Compound & Case & Method & Remark & Mean length of the bonds involved in the stretch [angstrom] \\
\hline
α-cristobalite SiO2(101) surface with 4.9 single silanol groups per nm² & band of the O-H stretch of OH bonded to Hf (one mode per cell) at the reacting site after the step Hf-O-H* + ZnEt2 → Hf-O-ZnEt* + C2H6 (earlier: HfCl4 binds at O-H and loses Cl as HCl, then H2O replaces the grafted group's Cl with OH, releasing HCl (three times)), A_cell = 1.6 nm² & rev-vdW-DF2 & the product may have lower forms & 0.969 \\